Computed values

We ran r2SCAN on an O atom (bonded to 1 Ga and 2 Zn; 2.85 Å from the defect) at interstitial H (charge -1; as H on metal; nearest metals Zn at 1.5 Å, Zn at 2.0 Å, Zn at 2.7 Å, Zn at 2.8 Å and Zn at 3.0 Å) in amorphous Ga-Zn oxide (Ga:Zn = 1:5) (remark: not checked against measurements; a learned potential made the glass; usually not the lowest form at this charge; without the cell's charged background, about 0.2 eV higher per unit of positive charge; with the core hole its sign may differ) and found that its initial-state O 1s binding energy relative to the average for oxygen in the defect-free film is -0.41 eV and its O 1s BE shift (initial state only, same atom, defective minus pristine) is -0.05 eV.
When the removal of one surface atom as AlBr3(g) on initially bare α-Al2O3(1-102), after adsorbing 6.6 HBr per nm² (1.22 nm² cell) is calculated with r2SCAN+rVV10 (remark: not checked against measurements; a rebuilt layer, which a real surface needn't reach; an upper bound), the lowest removal energy found among the sites, with any ligands supplied by the surface is 3.17 eV.
When the surface reaction CoCl₂(ads) → CoCl(ads) + Cl(ads) on Co/Si-terminated CoSi(100) with 13.7 Si adatoms per nm² (1.17 nm² cell) is calculated with optB88-vdW//rev-vdW-DF2 (remark: this method puts whole depositions too far uphill; it may split as it lands; the surface itself rearranges; the layer rearranges into a higher form than its reference, and a lower one may exist), the energy change of the surface reaction, each species adsorbed on its own is -0.78 eV.
We ran harmonic transition-state theory on rev-vdW-DF2 on the surface reaction ZrBr₄* + SiCl₃* → ZrBr₃* + SiBrCl₃* on the Si-terminated ZrSi₂(021) surface (axes c < a < b) (remark: this method missed its lab check on barriers; close to its periodic image, so may depend on the cell's size; only an estimate, as no saddle converged; further bonds break past the saddle) and found that its log10 of the forward rate coefficient in s⁻¹ per surface site at 200 °C, for unit coverages of the reactants is -1.6, its log10 of the forward rate coefficient in s⁻¹ per surface site at 300 °C, for unit coverages of the reactants is 0.9, its log10 of the forward rate coefficient in s⁻¹ per surface site at 400 °C, for unit coverages of the reactants is 2.6 and its log10 of the backward rate constant in site⁻¹ s⁻¹ at 300 °C and unit coverages is 9.1.
We ran PBEsol ΔSCF on r2SCAN+rVV10 geometries on an N atom (in C16H41HfN4, which has no bond to the surface; bonded to H, 2 C and Hf) of reacted Hf(NEt2)4 (turned into C16H41HfN4 (with H from the slab, with no bond to the surface)) on H/Ru(0001) (1 ML, fcc hollow) (coverage 0.63 per nm²) (remark: not checked against measurements; other products may be lower; the hole is probably overscreened in this small cell) and found that its core-level N 1s binding-energy shift (relative to N bonded to 2 C and Hf in gaseous Hf(NEt2)4, after adding the adsorbate-free surface's work function) is 3.04 eV.
When BH3 adsorbed on Mo(321) precovered with 10.8 F per nm² (1.11 nm² cell) is calculated with optB88-vdW//rev-vdW-DF2 (remark: the same calculation in rev-vdW-DF2 missed its lab check on clean surfaces; the layer rearranges into a higher form than its reference, and a lower one may exist), the E_ads (negative if bound) is -1.48 eV and the change in adsorption energy relative to the clean surface (positive = weaker binding) is 1.16 eV.
When HfF₄ on Si-terminated HfSi(210) (b < c < a setting) is calculated with r2SCAN+rVV10//rev-vdW-DF2 (remark: the same calculation in rev-vdW-DF2 missed its lab check), the E_ads (negative if bound) is -2.70 eV and the formation energy relative to Hf(s), HF(g) and H₂(g) is -9.31 eV.
When the band of the N-H stretch of hydrogen-bonded NH bonded to two Si (one mode per cell) at the reacting site after the step O-H* + Hf(NMe2)4 → O-Hf(NMe2)3* + HNMe2 on β-Si₃N₄(0001) with surface densities of 6.0 nm⁻² for OH and 6.0 nm⁻² for NH (1.5 nm² cell) is calculated with rev-vdW-DF2 (remark: not checked against measurements; the product may have lower forms), the out-of-plane IR intensity per cell is 36 km/mol.
We ran HSE06 on Ge on Ga's site next to Ti on Ga's site in beta-Ga2O3 (C2/m) (charge +1, spin 1/2, on the Ga site with 4 O at a mean 1.84 Å and the Ga site with 6 O at a mean 2.00 Å, about C1 symmetry, nucleus: Ga with 6 O at 1.93 to 2.04 Å, 3.11 Å from the atom with the most spin) (remark: rough, as it's sensitive to the k-mesh; the isotropic part lacks core polarization) and found that its smallest-magnitude principal value of the ⁶⁹Ga hyperfine tensor is 76.5 MHz, its gallium-69 hyperfine parameter along the principal axis of second-strongest coupling is 77.1 MHz and its ⁶⁹Ga A-tensor eigenvalue of largest magnitude is 79.7 MHz.
We ran r2SCAN with semicore states on an In atom (bonded to 5 O at 2.08 to 2.19 Å) in a-In-Zn-O (cation ratio In:Zn = 2:1) (defect-free, quenched sample 8) (remark: such values missed their lab check, which had only other elements; a learned potential made the glass) and found that its indium-115 quadrupolar coupling C_Q is -178 MHz.
When the Ta-In pair (TaHf–InHf) in monoclinic hafnium oxide (P2₁/c) (charge -1, spin 1/2, about C1 symmetry, nucleus: In with 7 O at 2.11 to 2.41 Å, part of the defect, 3.27 Å from the atom with the most spin) is calculated with r2SCAN on HSE06 geometries (remark: the isotropic part lacks core polarization), the Fermi contact hyperfine parameter a of ¹¹⁵In is 233 MHz and the anisotropic ¹¹⁵In hyperfine interaction constant b (A∥ = a + 2b) is 0.89 MHz.
When a single Fe adatom on Ta(110) is calculated with r2SCAN+rVV10 (remark: this method missed its lab check on metal adatoms; functionals disagree on its spin), the energy change on adsorbing an isolated atom on the surface (negative if bound) is -4.385 eV.
We ran DD-RSH-CAM on O-site S (SO) in cubic lanthanum oxide and found that its emission FWHM at 300 K for hole capture in charge state -1 is 0.58 eV.
We ran r2SCAN on LiRh₃ (Imm2) (remark: not checked against measurements) and found that its ballistic conductance per unit area across the (111) plane is 1.30 ×10¹⁵ S/m² and its ballistic conductance per area, mean over all planes is 1.15 ×10¹⁵ S/m².
When Ge-site Ir (IrGe) in rutile germanium dioxide (charge 0, spin 1/2, about D2h symmetry) is calculated with r2SCAN on HSE06 geometries, the total germanium spin population is -0.01 electrons, the total iridium spin population is 0.64 electrons and the total oxygen spin population is 0.36 electrons.
When a free-standing 3.11 nm thick (110) film of CuAl2 (I4/mcm) (29 atomic layers, both faces Al-terminated and cut 1.35 Å above the next Al layer, with 4.9 F atoms/nm² adsorbed in an ordered layer on the top face, 300 K, current along [1-1-1]) is calculated with r2SCAN (remark: not checked against measurements), the G_ball/W (ΔEF = -0.2 eV) is 25.3 G₀/nm, the G_ball/W (ΔEF = -0.1 eV) is 26.3 G₀/nm, the G_ball/W (ΔEF = +0.1 eV) is 27.5 G₀/nm and the G_ball/W (ΔEF = +0.2 eV) is 26.7 G₀/nm.
We ran r2SCAN molecular dynamics on the recoil ejection of F from the surface of clean MgO(100) after replacing O with 2 F at 5.7 nm⁻² (kick along the outward normal to the F atom, which has 3 F-Mg bonds to the surface and is outermost, 1.41 nm² cell at 0 K, one trajectory after a recoil of 10.26 eV) (remark: the fragment may still share charge with the slab where its flight was stopped) and found that its peak restoring force on F is 2.65 eV/Å, its displacement of F along the outward surface normal at the maximum restoring force is 1.61 Å, its ejection angle from the surface normal as the F clears the surface is 22 °, its surface-parallel component of the F kinetic energy at escape is 0.43 eV, its kinetic energy of the substrate when F clears the surface is 0.74 eV and its maximum displacement magnitude among slab atoms when the F recoil has just cleared the surface is 0.40 Å.
When the etch step (*Ge)SiHCl2 + HF(g) → *GeH + SiHCl2F(g) (HF breaking the last Si-Ge back bond) on Ge(111), with one H on each top Ge atom (1.25 nm² cell) is calculated with rev-vdW-DF2//r2SCAN+rVV10 (remark: not checked against measurements), the adsorption energy E_ads before reaction (negative = exothermic) is -0.21 eV, the reaction energy ΔEr (free reactants → free products) is -0.80 eV, the energy of reaction from infinitely separated reactants to surface-bound products prior to desorption is -1.02 eV and the desorption energy of the gas-phase product is 0.22 eV.
We ran PBEsol on HSE06 geometries on the Si-F pair (SiZr–FO) in baddeleyite (zirconia) (charge 0, spin 1/2, on the O site with 4 Zr at a mean 2.21 Å, about C1 symmetry, nucleus: Zr with 7 O at 2.05 to 2.28 Å, 3.43 Å from the atom with the most spin) (remark: this charge is never the stable one; the isotropic part is numerically unsure by about 3 MHz; the isotropic part lacks core polarization) and found that its isotropic hyperfine parameter a for zirconium-91 is -7.03 MHz.
We ran ωB97M-V/SMD//B3LYP-D4 on H₃PO₄-induced breaking of the Si–O bond of SiF–O on a corner of the cage Si₄O₆, other corners H-terminated, in aqueous solution, as a SiO₂ model (3 further explicit waters, etchant at 1 mol/L, associative path) (remark: this method missed its lab check) and found that its G(first intermediate, adduct) − G(separated reactants) at 25 °C is 16.7 kJ mol⁻¹.
We ran r2SCAN on HSE06 geometries on Al-site K (KAl) in w-aluminum nitride (charge -1, spin 1/2, about Cs symmetry, nucleus: Al with 4 N at 1.87 to 1.91 Å, 1.91 Å from the atom with the most spin) and found that its ²⁷Al nuclear quadrupole coupling constant (NQCC) is 6.71 MHz and its spin density integrated over the atom's Voronoi cell is 0.000 electrons.
We ran detailed balance with unit sticking on optB88-vdW//rev-vdW-DF2 on SiF₄ adsorbed on the TiSi₂ (131) facet terminated by silicon and titanium (C54 structure, a axis shortest, c axis longest) (remark: the same calculation in rev-vdW-DF2 missed its lab check on binding energies) and found that its common logarithm of the desorption rate coefficient k_des in s⁻¹ at 200 °C is 9.5, its common logarithm of the desorption rate coefficient k_des in s⁻¹ at 300 °C is 10.4 and its common logarithm of the desorption rate coefficient k_des in s⁻¹ at 400 °C is 11.0.
We ran LAK with a full core hole on r2SCAN geometries on an O atom (neighbours Ga at 1.89 Å (which has 4 O), Ga at 1.91 Å (4 O), Ga at 1.91 Å (4 O)) in a-Ga-Zn-O (cation ratio Ga:Zn = 5:1) (defect-free, quenched sample 4, 1 eV broadening, energy scale calibrated to ZnO's measured peak) (remark: not checked against measurements; a learned potential made the glass) and found that its O K-edge XAS peak cross-section (1st of 3 peaks) is 1.64 Mb, its oxygen K-edge photoabsorption cross section at peak 2 of 3 is 1.09 Mb and its O K-edge NEXAFS cross section at the 3rd of 3 maxima is 0.39 Mb.
When the reaction star-C4* → CCC* + C* on Al/Co-terminated CoAl(110) (star-C4: three bare carbon atoms around a fourth) is calculated with rev-vdW-DF2 (remark: not checked against measurements; the program warned about an electronic state), the energy change of the surface reaction, each species adsorbed on its own is -1.37 eV.
We ran r2SCAN molecular dynamics on one impact of a neutral 50 eV Ar atom on uncovered Cu(111) substrate (incident at 30° from the normal, on a line that passes 0.44 Å from Cu at the top and 1.77 Å from Cu at the top, slab at 0 K, depths below the host's highest atom, negative above it) (remark: one trajectory, not a mean) and found that its E_kin,proj(t = 23.6 fs) is 10.03 eV, its E_kin,proj(t = 32.6 fs) is 12.44 eV, its E_kin,proj(t = 48.4 fs) is 13.30 eV, its E_kin,proj(t = 64.5 fs) is 13.68 eV, its E_kin,proj(t = 72.5 fs) is 13.74 eV and its E_kin,proj(t = 88.5 fs) is 13.76 eV.
We ran RPBE//rev-vdW-DF2 on the reaction Hf(MeCp)* → Hf* + (MeCp)* on Hf/N-terminated HfN(100) (remark: DFT didn't follow the whole path) and found that its activation energy (Ea) relative to the adsorbed reactant state is 2.00 eV.
When a Si dangling bond (backed by two Si and one O) near the interface of HfSiO4 on Si(001) (0.6 Å into the Si from interface 2, the lower (001) face of Si against HfSiO4, total charge 0, reaction: Si-F + H2O → Si-OH + HF) is calculated with r2SCAN+rVV10 (remark: one path at one site in one model; not checked against measurements), the energy barrier from the initial state to the transition state is 1.95 eV, the Ea,rev is 1.02 eV and the energy difference between final and initial states, E_f − Ei is 0.93 eV.
When GaN (wurtzite), Sr content 25% and Hf content 25% of cation sites (stress-free, one quasi-random Ga24Sr12Hf12N48 cell, uniform polarization reversal through the layered hexagonal structure) is calculated with r2SCAN+rVV10, the volume per cation at the transition state is 28.04 Å³, the c/a ratio at the saddle point is 1.263 and the calculated bandgap (at the transition state) is 1.43 eV.
When gaseous Mo(SiH3)F5 (name: pentafluoro(silyl)molybdenum) is calculated with G0W0@ωB97X-D3(BJ)//ωB97X-D3(BJ) (remark: not checked against measurements), the binding energy of the occupied level numbered 13 from the HOMO, degenerate sets counted once is 37.0 eV.
We ran HSE06 on Ag at an interstitial site (Agᵢ) in InAlP₂ (P4̄m2) (with the pure elements as reservoirs) (remark: a lower state may be missing; not checked against measurements) and found that its energy of defect formation with the Fermi level at the gap centre is 1.70 eV, its thermodynamically stable charge state at EF = E_VBM + Eg/2 is 1 e, its defect formation energy of the +1 charge state for EF at the valence band edge is 0.57 eV and its defect formation energy of the -1 charge state for EF at the valence band edge is 4.91 eV.
When the elementary step Al(CH₃CH(CH₂)CH₃)(C5H4Et)* -> Al(CH₃CH(CH₂)CH₃)* + C5H4Et* over Al/Ru-terminated RuAl(110) is calculated with harmonic transition-state theory on r2SCAN+rVV10//rev-vdW-DF2 (remark: the same calculation in rev-vdW-DF2 missed its lab check on barriers; the slab's lower magnetic state isn't used), the log10 of the backward rate constant in site⁻¹ s⁻¹ at 300 °C and unit coverages is 6.6.
When gaseous AlBr3(thf) (name: tribromo(tetrahydrofuran)aluminium) is calculated with binary-encounter-Bethe (BEB) theory on G0W0 levels//ωB97X-D3(BJ) (remark: not checked against measurements), the electron energy at which the ionization cross section peaks is 66 eV.